Computed values

formula & space group & system & method & remark & result \\
\hline
hexagonal yttrium gold germanide (YAuGe) & P63mc & p-type conduction & r2SCAN+SOC & The undoped crystal's own electrons and holes change the coefficient by 10 μV/K or more up to 10²⁰ per cm³ at 300 K, up to 10²⁰ at 600 K and up to 10²⁰ at 900 K, and the second set's often at heavier doping and lower temperature too. Those values, of which some even have their sign reversed, hang on the overlap, and on giving electrons and holes the same relaxation time. r2SCAN can close a real gap. HSE06 gives these bands no gap & Seebeck coefficient at 600 K (doping 1e+18 per cm³) -17 μV/K; Seebeck coefficient at 600 K (doping 1e+19 per cm³) -16 μV/K; Seebeck coefficient at 600 K (doping 1e+20 per cm³) -2 μV/K; Seebeck coefficient at 600 K (doping 1e+21 per cm³) 29 μV/K \\
triclinic ordered Hf0.25Zr0.75O2 & P-1 & conduction electrons & HSE06+SOC & - & Seebeck coefficient at 600 K (doping 1e+18 per cm³) -685 μV/K; Seebeck coefficient at 600 K (doping 1e+19 per cm³) -487 μV/K; Seebeck coefficient at 600 K (doping 1e+20 per cm³) -291 μV/K; Seebeck coefficient at 600 K (doping 1e+21 per cm³) -117 μV/K \\
C4H5ON2I & P-1 & electrons & r2SCAN+SOC & - & Seebeck coefficient at 600 K (doping 1e+18 per cm³) -730 μV/K; Seebeck coefficient at 600 K (doping 1e+19 per cm³) -532 μV/K; Seebeck coefficient at 600 K (doping 1e+20 per cm³) -334 μV/K; Seebeck coefficient at 600 K (doping 1e+21 per cm³) -138 μV/K \\
orthorhombic tungsten cobalt boride (WCoB) & Pnma & conduction electrons & r2SCAN+SOC & The undoped crystal's own electrons and holes change the coefficient by 10 μV/K or more up to 10²¹ per cm³ at 300 K, up to 10²¹ at 600 K and up to 10²¹ at 900 K, and the second set's often at heavier doping and lower temperature too. Those values hang on the overlap, and on giving electrons and holes the same relaxation time. r2SCAN can close a real gap. HSE06 gives these bands no gap & Seebeck coefficient at 600 K (doping 1e+18 per cm³) -10 μV/K; Seebeck coefficient at 600 K (doping 1e+19 per cm³) -10 μV/K; Seebeck coefficient at 600 K (doping 1e+20 per cm³) -11 μV/K; Seebeck coefficient at 600 K (doping 1e+21 per cm³) -19 μV/K \\
beta-barium hydroxide & - & conduction electrons & HSE06+SOC & - & Seebeck coefficient at 600 K (doping 1e+18 per cm³) -473 μV/K; Seebeck coefficient at 600 K (doping 1e+19 per cm³) -278 μV/K; Seebeck coefficient at 600 K (doping 1e+20 per cm³) -110 μV/K \\
rhombohedral intermetallic Nb2Be17 & R-3m & p-type conduction & r2SCAN+SOC & The undoped crystal's own electrons and holes change the coefficient by 10 μV/K or more up to 10²¹ per cm³ at 300 K, up to 10²¹ at 600 K and up to 10²¹ at 900 K, and the second set's often at heavier doping and lower temperature too. Those values hang on the overlap, and on giving electrons and holes the same relaxation time & Seebeck coefficient at 600 K (doping 1e+18 per cm³) 8 μV/K; Seebeck coefficient at 600 K (doping 1e+19 per cm³) 8 μV/K; Seebeck coefficient at 600 K (doping 1e+20 per cm³) 8 μV/K; Seebeck coefficient at 600 K (doping 1e+21 per cm³) 3 μV/K \\
AuInO2 & R-3m & electrons & r2SCAN+SOC & The undoped crystal's own electrons and holes change the coefficient by 10 μV/K or more up to 10¹⁸ per cm³ at 300 K, up to 10¹⁹ at 600 K and up to 10²⁰ at 900 K, and the second set's often at heavier doping and lower temperature too. Those values, of which some even have their sign reversed, hang on the gap, and on giving electrons and holes the same relaxation time. r2SCAN usually makes a gap too narrow. HSE06 gives these bands a gap of 0.95 eV & Seebeck coefficient at 600 K (doping 1e+18 per cm³) 12 μV/K; Seebeck coefficient at 600 K (doping 1e+19 per cm³) -63 μV/K; Seebeck coefficient at 600 K (doping 1e+20 per cm³) -111 μV/K \\
trigonal barium silver gallium fluoride (BaAgGaF6) & P312 & conduction electrons & r2SCAN+SOC & - & Seebeck coefficient at 600 K (doping 1e+18 per cm³) -514 μV/K; Seebeck coefficient at 600 K (doping 1e+19 per cm³) -318 μV/K; Seebeck coefficient at 600 K (doping 1e+20 per cm³) -139 μV/K \\
monoclinic RbPO3 (rubidium metaphosphate) & P21/c & p-type conduction & HSE06+SOC & The holes are so heavy that they may hop rather than move in bands, which the calculation assumes & Seebeck coefficient at 600 K (doping 1e+18 per cm³) 810 μV/K; Seebeck coefficient at 600 K (doping 1e+19 per cm³) 612 μV/K; Seebeck coefficient at 600 K (doping 1e+20 per cm³) 414 μV/K; Seebeck coefficient at 600 K (doping 1e+21 per cm³) 215 μV/K \\
half-Heusler niobium iron antimonide & - & conduction electrons & HSE06+SOC & - & Seebeck coefficient at 600 K (doping 1e+18 per cm³) -548 μV/K; Seebeck coefficient at 600 K (doping 1e+19 per cm³) -352 μV/K; Seebeck coefficient at 600 K (doping 1e+20 per cm³) -169 μV/K; Seebeck coefficient at 600 K (doping 1e+21 per cm³) -57 μV/K \\
triclinic C2H3KN8O2 & P-1 & conduction electrons & HSE06+SOC & - & Seebeck coefficient at 600 K (doping 1e+18 per cm³) -705 μV/K; Seebeck coefficient at 600 K (doping 1e+19 per cm³) -506 μV/K; Seebeck coefficient at 600 K (doping 1e+20 per cm³) -308 μV/K; Seebeck coefficient at 600 K (doping 1e+21 per cm³) -113 μV/K \\
cubic Si3As4 & P-43m & conduction electrons & r2SCAN+SOC & The undoped crystal's own electrons and holes change the coefficient by 10 μV/K or more up to 10¹⁸ per cm³ at 600 K and up to 10¹⁹ at 900 K, and the second set's often at heavier doping and lower temperature too. Those values hang on the gap, and on giving electrons and holes the same relaxation time. r2SCAN usually makes a gap too narrow. HSE06 gives these bands a gap of 0.92 eV & Seebeck coefficient at 600 K (doping 1e+18 per cm³) -504 μV/K; Seebeck coefficient at 600 K (doping 1e+19 per cm³) -356 μV/K; Seebeck coefficient at 600 K (doping 1e+20 per cm³) -174 μV/K; Seebeck coefficient at 600 K (doping 1e+21 per cm³) -55 μV/K \\
monazite-type lanthanum arsenate & - & p-type conduction & HSE06+SOC & - & Seebeck coefficient at 600 K (doping 1e+18 per cm³) 771 μV/K; Seebeck coefficient at 600 K (doping 1e+19 per cm³) 572 μV/K; Seebeck coefficient at 600 K (doping 1e+20 per cm³) 376 μV/K; Seebeck coefficient at 600 K (doping 1e+21 per cm³) 191 μV/K \\
monoclinic Li3TeO4H & P21/m & p-type conduction & r2SCAN+SOC & - & Seebeck coefficient at 600 K (doping 1e+18 per cm³) 742 μV/K; Seebeck coefficient at 600 K (doping 1e+19 per cm³) 544 μV/K; Seebeck coefficient at 600 K (doping 1e+20 per cm³) 347 μV/K; Seebeck coefficient at 600 K (doping 1e+21 per cm³) 161 μV/K \\
hexagonal dysprosium nickel arsenide (Dy2NiAs2) & P63/mmc & conduction electrons & r2SCAN+SOC & The undoped crystal's own electrons and holes change the coefficient by 10 μV/K or more up to 10²¹ per cm³ at 300 K, up to 10²¹ at 600 K and up to 10²¹ at 900 K, and the second set's often at heavier doping and lower temperature too. Those values hang on the overlap, and on giving electrons and holes the same relaxation time. r2SCAN can close a real gap. In the DFT code and without spin-orbit coupling, HSE06 gives these bands no gap & Seebeck coefficient at 600 K (doping 1e+18 per cm³) -17 μV/K; Seebeck coefficient at 600 K (doping 1e+19 per cm³) -17 μV/K; Seebeck coefficient at 600 K (doping 1e+20 per cm³) -19 μV/K; Seebeck coefficient at 600 K (doping 1e+21 per cm³) -28 μV/K \\
monoclinic magnesium scandium niobium nitride (Mg2ScNbN4) & P2/m & conduction electrons & HSE06+SOC & - & Seebeck coefficient at 600 K (doping 1e+18 per cm³) -484 μV/K; Seebeck coefficient at 600 K (doping 1e+19 per cm³) -290 μV/K; Seebeck coefficient at 600 K (doping 1e+20 per cm³) -125 μV/K \\